DFT results

Crystal  Symmetry  Case  Functional  Calculated E_gap [eV]
LaH2F  P6_3mc  -  hybrid DFT (HSE06)  3.70
K2CuVSe4  Fddd  (100) surface, 4.2 Å film  HISS  1.77
MgTi2C(11-20) surface  R3m  4.6 Å thin film  hybrid DFT (HSE06)  0.00
LiBa2CuP2(11-20) surface  P-6m2  10.7 Å thin film  hybrid DFT (HSE06)  1.28
Sr2ZnO3(001) surface  C2/c  5.9 Å thin film  HSE12s  3.37
BeCdSi2P4  I-4  -  WC  1.29
CoNi5(100) surface  Cmmm  10.4 Å thin film  DFT (r2SCAN)  0.00
Zr3Ru2Si4  C2/m  (010) surface, 6.0 Å film  hybrid DFT (HSE06)  0.00